According to r2SCAN, C4NiS8Ta8 (space group R-3m) has an E_form of -1.0 eV/atom.
According to anisotropic Eliashberg theory in r2SCAN, Al5Cu2Zr (space group I4/mmm) has an anisotropic Eliashberg T_c (r2SCAN, with any spin-orbit correction) of 0.0 K.
At the phonons alone in r2SCAN, at 300 K level, CY (space group C2/m) shows an electronic mean free path ℓ at T = 300 K from r²SCAN, with any spin–orbit coupling correction included of 3.6 nm and an intrinsic (phonon-limited) resistivity ρ_e-ph at T = 300 K (r²SCAN plus SOC correction, if any) of 60.22 micro-ohm cm.
According to r2SCAN, the CoFe3(100) surface (space group P4/mmm) has a specific surface energy of 2.7 J m⁻².